Simulation summary

Rh<sub>5</sub>Nb<sub>2</sub>Ta (#55) | r2SCAN | interband imaginary permittivity ε″ at 3 eV: 27 | interband imaginary permittivity ε″ at 5 eV: 13
RhMnZrHf (#99) | r2SCAN | interband imaginary permittivity ε″ at 3 eV: 22 | interband imaginary permittivity ε″ at 5 eV: 12
Bi<sub>4</sub>Pt<sub>3</sub>Rh (#10) | r2SCAN | interband imaginary permittivity ε″ at 0.5 eV: 52 | interband imaginary permittivity ε″ at 0.75 eV: 53 | interband imaginary permittivity ε″ at 1 eV: 48 | interband imaginary permittivity ε″ at 1.25 eV: 38 | interband imaginary permittivity ε″ at 1.5 eV: 33 | interband imaginary permittivity ε″ at 2 eV: 18
Ca2Rh5GaSi2 (P4/mbm) | r2SCAN | interband imaginary permittivity ε″ at 0.5 eV: 38 | interband imaginary permittivity ε″ at 0.75 eV: 30 | interband imaginary permittivity ε″ at 1 eV: 35 | interband imaginary permittivity ε″ at 1.25 eV: 27 | interband imaginary permittivity ε″ at 1.5 eV: 21 | interband imaginary permittivity ε″ at 2 eV: 18
IrNi<sub>2</sub>MgB (#123) | r2SCAN | interband imaginary permittivity ε″ at 0.5 eV: 35 | interband imaginary permittivity ε″ at 0.75 eV: 53 | interband imaginary permittivity ε″ at 1 eV: 54 | interband imaginary permittivity ε″ at 1.25 eV: 40 | interband imaginary permittivity ε″ at 1.5 eV: 32 | interband imaginary permittivity ε″ at 2 eV: 20
Bi<sub>3</sub>In<sub>5</sub> (#140) | r2SCAN+rVV10 | interband imaginary permittivity ε″ at 3 eV: 9.3 | interband imaginary permittivity ε″ at 5 eV: 2.8
V<sub>5</sub>CP<sub>2</sub> (#55) | r2SCAN | interband imaginary permittivity ε″ at 0.5 eV: 81 | interband imaginary permittivity ε″ at 0.75 eV: 65 | interband imaginary permittivity ε″ at 1 eV: 56 | interband imaginary permittivity ε″ at 1.25 eV: 39 | interband imaginary permittivity ε″ at 1.5 eV: 32 | interband imaginary permittivity ε″ at 2 eV: 27
RuMnTi<sub>2</sub> (#225) | r2SCAN | interband imaginary permittivity ε″ at 3 eV: 25 | interband imaginary permittivity ε″ at 5 eV: 14
ordered MgIn<sub>0.5</sub>Ga<sub>0.5</sub> (#225) | r2SCAN | interband imaginary permittivity ε″ at 0.5 eV: 146 | interband imaginary permittivity ε″ at 0.75 eV: 36 | interband imaginary permittivity ε″ at 1 eV: 14 | interband imaginary permittivity ε″ at 1.25 eV: 6.5 | interband imaginary permittivity ε″ at 1.5 eV: 3.5 | interband imaginary permittivity ε″ at 2 eV: 1.7
AgPdHf (#129) | r2SCAN | interband imaginary permittivity ε″ at 0.5 eV: 29 | interband imaginary permittivity ε″ at 0.75 eV: 9.1 | interband imaginary permittivity ε″ at 1 eV: 9.9 | interband imaginary permittivity ε″ at 1.25 eV: 14 | interband imaginary permittivity ε″ at 1.5 eV: 15 | interband imaginary permittivity ε″ at 2 eV: 14
La5Pd6 (Cmmm) | r2SCAN | interband imaginary permittivity ε″ at 3 eV: 12 | interband imaginary permittivity ε″ at 5 eV: 7.3
ZnAuHf (#189) | r2SCAN | interband imaginary permittivity ε″ at 0.5 eV: 28 | interband imaginary permittivity ε″ at 0.75 eV: 34 | interband imaginary permittivity ε″ at 1 eV: 18 | interband imaginary permittivity ε″ at 1.25 eV: 26 | interband imaginary permittivity ε″ at 1.5 eV: 25 | interband imaginary permittivity ε″ at 2 eV: 30